Task: estimate the PET-OMat-S (machine-learned potential) result for NiIrGe2 (space group P21/c) (-1.5% biaxial strain in the (001) plane).
Answer: strain energy Es 4.610 meV/atom and mean in-plane stress (negative in compression) -3.424 GPa

Q: What does DFT (PBEsol) give for K4Cd4As2BiSb (space group I4mm) (-3.6% biaxial strain in the (110) plane, other dimensions held)?
A: The strain energy Es is 17.08 meV/atom and the mean in-plane stress (negative in compression) is -2.880 GPa.

Task: estimate the r2SCAN meta-GGA result for FeGa3 (space group P42/mnm) (+2.25% shear strain between [100] and [001]).
Answer: strain energy Es 2.194 meV/atom and shear stress σs 2.015 GPa

Q: What does DFT (PBEsol) give for wolframite-type GaTaO4 (space group P2/c) (+1% biaxial strain in the (001) plane)?
A: The strain energy Es is 2.329 meV/atom and the mean in-plane stress (negative in compression) is 3.459 GPa.